formula  case  method  remark  E_B(Ga 2p3/2) − E_B(substrate Ga 2p3/2) [eV]  ΔBE_initial(Ga 2p3/2) vs. substrate peak [eV]  final-state contribution to the Ga 2p3/2 core-level shift relative to the substrate peak [eV]
a-InGaZnO4 with OH coverage of 6.9 nm⁻²  surface Ga atom (bonded to 4 O; 4.7 Å below the adsorbate-free surface's top heavy atom) beside the adsorbed product of the step O-Mg(C5H5)* + H2O → O-Mg(OH)* + CpH (earlier: MgCp2 binds at O-H and loses Cp as CpH), at a coverage of 0.86/nm²  r²SCAN ΔSCF on r²SCAN+rVV10 geometries  its lab check passed, but had no case like this; one small patch, and a learned potential made the glass; the surface is metastable, as it has a lower form; the product may have lower forms  -0.22  -0.31  0.09
bare GaN(10-10)  surface Ga atom (bonded to 3 N, and to Cl of the adsorbate; level with the adsorbate-free surface's top heavy atom) beside reacted MoO2Cl2 (split into ClMoO2 (on Ga and N) and Cl (on Ga)), coverage 1.01 per nm²  r²SCAN ΔSCF on r²SCAN+rVV10 geometries  its lab check passed, but had no case like this; other products may be lower  0.93  0.77  0.16